Computed values

1. clean tungsten (110) surface, reaction [C4H9S]* + Mo(NtBu)2(NMe2)2 → NMe2* + [C4H9S]Mo(NtBu)2(NMe2) (Mo(NtBu)2(NMe2)2 = bis(tert-butylimido)bis(dimethylamido)molybdenum) at a full inhibitor layer of butanethiol (bound by BuSH → C4H9S* + ½ H2; 6.1 per nm²), surface cell area 1.48 nm², p = 10 Pa: transition-state theory on rev-vdW-DF2//r²SCAN+rVV10 (remark: not checked against measurements; an inhibitor lifts off the surface, over an unknown barrier; from a constrained structure, not a true saddle; the final products' energy is unknown; with estimated vibrations) log10 of the net rate per site in s⁻¹, ignoring competing reactions (150 °C) -105.2, log10 of the net rate per site in s⁻¹, ignoring competing reactions (250 °C) -86.3, log10 of the net rate per site in s⁻¹, ignoring competing reactions (350 °C) -73.5
2. a-HfO2 with an OH site density of 6.7 sites/nm², reaction O-H* + Hf(NMe2)4 → O-Hf(NMe2)3* + HNMe2 (Hf(NMe2)4 = tetrakis(dimethylamido)hafnium) at a full inhibitor layer of benzotriazole (bound by benzotriazole + OH* → C6H4N3* + H2O; 4.2 per nm²), 1.19 nm² supercell: r²SCAN+rVV10 (remark: a surface atom is drawn up, over an unknown barrier; an unconfirmed saddle; one patch of a glass that a learned potential made) reacting H-N distance at the transition state 1.43 Å, reacting Hf-O distance at the transition state 2.35 Å, reacting O-H distance at the transition state 1.14 Å, reacting Hf-N distance at the transition state 2.25 Å